Simulation summary

r²SCAN+rVV10 predicts that AgCl2F2 in P4/mbm, #127 has a Vzz at the Ag nucleus of -4.73 ×10²¹ V/m², an EFG asymmetry parameter η at the Ag site of 0.00, a Vzz at the Cl nucleus of 55.0 ×10²¹ V/m², an EFG asymmetry parameter η at the Cl site of 0.06, a magnitude of e²qQ/h at the Cl site of 109 MHz and a max. NQR freq. (Cl) of 54.4 MHz.
HSE06 predicts that CsPtF6 (cesium platinum fluoride) in R-3m, #166 has a largest sphere-integrated Pt moment magnitude of 0.45 Bohr magnetons.
r²SCAN+rVV10 predicts that Ni2CoS6 in C2/m has a ħω_p of 2.53 eV, a root-mean-square Fermi velocity of 3.79 ×10⁵ m/s, a ρλ of 32.9 ×10⁻¹⁶ Ω m², a smallest principal plasma frequency of 1.63 eV, a maximum plasma frequency of 3.03 eV and a ρ × λ (best axis) of 25.3 ×10⁻¹⁶ Ω m².
HSE06 gives Rb2MnU3O12 (rubidium manganese uranium oxide) in R-3m, #166 a computed band gap of 3.0 eV.
r2SCAN gives Rh2GeSb in Pmn21 (remark: metallic, and in good metals electrons carry most of the heat) a B/G of 2.10, a longitudinal sound velocity of 5.19 km/s, a shear wave velocity of 2.80 km/s, a mean sound speed of 3.13 km/s, a ΘD of 363 K and a lower limit of lattice thermal conductivity of 0.91 W/m-K.
r2SCAN predicts that TaFeGa in Imma has a DOS at EF with SOC of 0.46 per eV per atom.
r2SCAN gives Ag3In3SnS8 (silver indium tin sulfide) in R-3m, #166 a hole effective mass in the ab plane of 0.81 m_e and a hole mass parallel to the c-axis of 0.48 m_e.
r²SCAN+rVV10 predicts that RbTlHgCl6 in P312 has an E above hull of 31 meV per atom, an atomisation energy per atom of 2.53 eV/atom, a ρ of 4.12 g/cc and a ΔHf (incl. SOC) of -1.201 eV/atom.
r²SCAN+rVV10 gives Sr2Au2Bi intermetallic in P4/mbm, #127 an average volume of strontium atoms by Bader partitioning of 19.0 Å^3, an average volume of gold atoms by Bader partitioning of 31.2 Å^3 and an average volume of bismuth atoms by Bader partitioning of 39.6 Å^3.
r2SCAN predicts that Tb2RhSi3 (terbium rhodium silicide) in P63/mmc, #194 has a ħω_p of 2.72 eV, a root-mean-square Fermi velocity of 4.72 ×10⁵ m/s, a ρλ of 34.1 ×10⁻¹⁶ Ω m², a smallest principal plasma frequency of 2.63 eV, a maximum plasma frequency of 2.77 eV and a ρ × λ (best axis) of 32.0 ×10⁻¹⁶ Ω m².
r²SCAN+rVV10 gives ZnSr2AsP in Cmc21, #36 an electron effective mass along c of 0.20 m_e, a me*[100] of 0.23 m_e and an effective electron mass in the b direction of 0.28 m_e.
r²SCAN + spin-orbit coupling predicts that KBiIn2Cl6 (potassium bismuth indium chloride) in R3, #146 has a band gap Eg including spin-orbit coupling (r2SCAN) of 2.39 eV.